Computed values

[DFT (r2SCAN)] BaSrCa2In2 in P-3m1: calculated band gap Eg = 0.00 eV
[hybrid DFT (HSE06)] Ti3O(PO4)3 in P21/m: calculated band gap Eg = 1.91 eV
[hybrid DFT (HSE06)] CuInZrSeS2 in Cmcm: calculated band gap Eg = 1.09 eV
[r2SCAN+rVV10] Ba4Sb2O in I4mm: calculated band gap Eg = 0.91 eV
[hybrid DFT (HSE06)] HfAuAl in P-6m2: calculated band gap Eg = 0.00 eV
[hybrid DFT (HSE06)] NpPuS3 in Pnma: calculated band gap Eg = 0.11 eV
[hybrid DFT (HSE06)] BaAgF4 in I4/mcm: calculated band gap Eg = 3.08 eV
[DFT (r2SCAN)] Ca2Zn6Ga in P-3m1: calculated band gap Eg = 0.00 eV
[DFT (r2SCAN)] Sc3Ru2IrAl3 in P-62m: calculated band gap Eg = 0.00 eV
[hybrid DFT (HSE06)] Ag2ReCl6 in R-3: calculated band gap Eg = 2.53 eV
[hybrid DFT (HSE06)] Tl2CuCrSe4 in C2/c: calculated band gap Eg = 0.00 eV
[hybrid DFT (HSE06)] KLaTe4 in P4/nbm: calculated band gap Eg = 0.99 eV
[hybrid DFT (HSE06)] CrSnS2 in P21/m: calculated band gap Eg = 0.00 eV
[hybrid DFT (HSE06)] MgHPO3·6H2O in R3: calculated band gap Eg = 7.55 eV
[DFT (r2SCAN)] Na2CrNpO6 in P21/c: calculated band gap Eg = 0.00 eV
[hybrid DFT (HSE06)] ordered FeTe1.5Se0.5 in Pm: calculated band gap Eg = 0.00 eV